Computed values

crystal & space group & system & theory & computed band gap [eV] & lab value \\
\hline
monoclinic BaSe$_{2}$ & C2/c & - & HSE06@PBE & 1.35 & - \\
Zr2MoGe6 & C222 & (001) surface, 20.6 Å film & HSE06 & 0.00 & - \\
trigonal AlAsSiS & P3m1 & 2D sheet, 1L & LDA & 1.70 & - \\
tetragonal Co$_{2}$CaAs$_{2}$(1 0 0) & P4/nmm & film 6.1 angstroms in thickness & optPBE-vdW & 0.00 & - \\
tetragonal Al$_{2}$BaS$_{4}$(1 0 0) & I422 & film 7.7 angstroms in thickness & PBEsol+D3(BJ) & 3.40 & bulk Al2BaS4 (cubic, Pa-3): band gap = 4.1 eV \\
tetragonal Pt$_{4}$Mo(1 1 0) & I4/mmm & film 5.8 angstroms in thickness & HSE06 & 0.00 & - \\
tetragonal Co$_{3}$Fe$_{13}$ & P4/mmm & - & PBEsol & 0.00 & - \\
tetragonal InV$_{2}$ & I4/mmm & - & PBEsol & 0.00 & - \\
MgHgPbSiP4 & I-4 & - & HLE17 & 0.88 & - \\
rhombohedral ZnPd$_{2}$CoSc$_{4}$ & R$\bar{3}$m & - & r2SCAN & 0.00 & - \\
InAl3P2Sb2 & P3m1 & (11-20) surface, 6.3 Å film & PBEsol & 0.58 & - \\
monoclinic MnTiHfMg₃N₆ & C2, #5 & - & HSE12 & 1.86 & - \\
TaNbW4Mo10 & P4/mmm & - & LDA & 0.00 & - \\
Mo$_{2}$O$_{3}$ & - & film with its surfaces parallel to the (10$\bar{1}$1) planes, thickness ≈ 10 Å & HSE06 & 0.00 & - \\
orthorhombic Zn$_{3}$Au$_{4}$Hf & Cmmm & - & PBEsol & 0.00 & - \\
tetragonal AlLiS$_{2}$ & I$\bar{4}$2d & - & HSEsol & 4.39 & - \\